formula  case  functional  remark  Bader charge of Ru (ground state) [e]  Bader charge of Ru (with the core hole, counting its charge) [e]
H-covered Ru(0001) (θ = 1 ML, fcc sites)  surface Ru atom (bonded to 3 H and 9 Ru, and to O of the adsorbate; 0.1 Å above the adsorbate-free surface's top heavy atom; one of 2 alike) beside intact adsorbed RuO4, 0.99 nm⁻² coverage  r2SCAN on r2SCAN+rVV10 geometries  at best metastable, as a reacted form is lower  0.35  0.02